Calculated properties

formula; space group; case; functional; remark; result
TlBa2SbO6; Fm-3m; valence-band holes; HSE06 + spin-orbit coupling; -; "highest power factor over relaxation time (600 K) 86 ×10¹⁰ W/(m K² s); highest power factor over relaxation time (900 K) 100 ×10¹⁰ W/(m K² s)"
NbS4; C2/c; holes; r²SCAN + spin-orbit coupling; The undoped crystal's own electrons and holes change the coefficient by 10 μV/K or more up to 10¹⁸ per cm³ at 900 K, and the second set's often at heavier doping and lower temperature too. Those values hang on the gap, and on giving electrons and holes the same relaxation time. r2SCAN usually makes a gap too narrow; "highest power factor over relaxation time (300 K) 19 ×10¹⁰ W/(m K² s); highest power factor over relaxation time (600 K) 35 ×10¹⁰ W/(m K² s); highest power factor over relaxation time (900 K) 43 ×10¹⁰ W/(m K² s)"